Simulation summary

compound, case, functional, d_avg of the bonds involved in the stretching mode [angstrom]
(101)-oriented alpha-cristobalite SiO₂ with 4.9 Q3 Si-OH surface sites per nm², "band of the O-H stretch of OH bonded to Si (one mode per cell) at the reacting site before the step O-SiMe3* + Al2Me6 → O-Al2Me5* + SiMe4 (earlier: SiMe3(NMe2) binds at O-H and loses NMe2 as HNMe2), 1.6 nm² per periodic cell", rev-vdW-DF2, 0.975